Computed values

## tetragonal EuIr2Ge2 (I4/mmm, no. 139), recoil-free γ-ray resonance absorption by iridium-193
r²SCAN results
electric quadrupole splitting at the iridium nucleus: 0.14 mm/s
principal EFG component Vzz at the Ir site: 0.91 ×10²¹ V/m²
EFG asymmetry parameter η at the Ir site: 0.00

## orthorhombic ScAuSi (Pnma, no. 62), recoil-free γ-ray resonance absorption by gold-197
r²SCAN results
electric quadrupole splitting at the gold nucleus: -1.48 mm/s
principal EFG component Vzz at the Au site: -13.3 ×10²¹ V/m²
EFG asymmetry parameter η at the Au site: 0.54